Pt2Ag4Au5 (space group C2/m)
functional: r2SCAN
Fermi-level DOS including spin-orbit effects: 0.34 per eV per atom

Zr5Fe2Pt (space group I4/mcm, No. 140)
functional: r2SCAN
Fermi-level DOS including spin-orbit effects: 1.01 per eV per atom
E_coh (SOC): 5.57 eV per atom